{"formula": "NiV9O15", "sg": "P-1", "xc": "r2SCAN+rVV10", "volume [Å³ per atom]": 10}
{"formula": "FeAlSi2", "sg": "#63", "case": "ruthenium dissolved at low concentration", "xc": "r2SCAN meta-GGA", "solution energy of Ru on the Fe site [eV]": -1.65, "solution energy of Ru on the Fe site at saturation [eV]": 0.62, "relaxation volume of Ru on the Fe site [Å³]": 6.6}
{"formula": "Sr3Ti6SnO16", "sg": "P1", "case": "no spin", "xc": "HSE06 hybrid DFT", "theoretical Eg [eV]": 2.7}
{"formula": "Ni2P2O7", "sg": "C2/m", "xc": "r2SCAN+U", "shear modulus [GPa]": 69, "E [GPa]": 178}
{"formula": "Li4GaF7", "sg": "#2", "xc": "r2SCAN+rVV10", "volume [Å³ per atom]": 10}
{"formula": "Sr3Al2Si2", "sg": "#71", "xc": "r2SCAN meta-GGA", "shear modulus [GPa]": 34, "E [GPa]": 82}
{"formula": "Zr4Ir2N", "sg": "#227", "case": "(100) face", "xc": "r2SCAN meta-GGA", "surface energy [J/m^2]": 2.0}
{"formula": "In2Sn2O7", "sg": "Fd-3m", "xc": "HSE06 hybrid DFT", "theoretical Eg [eV]": 2.0}